Computed values

Q: What does the study of adsorption in HSE06 (starting from r²SCAN's structures) give for the (111) surface of ZrCu4Ag (F-43m)?
A: The HSE06 adsorption energy of S is -2.613 eV.

Q: What does r²SCANh give for Ca7ZnIn16O32 (P-43m, cubic)?
A: The E_f is -2.19 eV per atom.